DFT results

* aqueous equilibrium [WO3(OH)]⁻ + HF + H2O ⇌ [WO2F(OH)2(H2O)]⁻: ωB97M-V/C-PCM//B3LYP-D4 with no outer waters (remark: not checked against measurements, and ωB97M-V/SMD's mean absolute error on binding constants is 8.1 log units) log K value for the reaction at 25 °C 8.1
* reaction [Si(H2SiO4)(OH)3]⁻ + H4SiO4 ⇌ [Si(H2SiO4)(H3SiO4)(OH)2]⁻ + H2O in aqueous solution, ligand, in any protonation state: silicate: r2SCAN-D4/SMD//B3LYP-D4 with no outer waters (remark: not checked against measurements, and ωB97M-V/SMD's mean absolute error on binding constants is 8.1 log units) log K value for the reaction at 25 °C 5.0